Computed values

Compound	Symmetry	Method	E_form [eV/atom]
CaSnWO6	P312	r2SCAN meta-GGA	-2.4
AlSbO4	P2/c	r2SCAN meta-GGA	-2.3
iron(III) oxyfluoride (FeOF)	Pnma	r²SCAN+U	-2.0
TiOsIr2	P4/mmm	r2SCAN meta-GGA	-0.6
tribarium tungstate (Ba3WO6)	Fm-3m	r2SCAN meta-GGA	-2.8
HfTi3P4	P3m1	r2SCAN meta-GGA	-1.3
MgP8Te	P2_1/m	r²SCAN+rVV10	-0.2
InGe3SbTe5	R3m	r²SCAN+rVV10	-0.1